First-principles data

Q: What does r²SCAN+U give for melilite-type MgEu2Si2O7?
A: The ⟨μ_spin(Eu)⟩ including induced moments is 6.99 Bohr magnetons.

Q: What does r²SCAN+U+rVV10 give for Mn3CuCl8 (C2/m, #12)?
A: The ⟨μ_spin(Cu)⟩ including induced moments is 1 Bohr magnetons.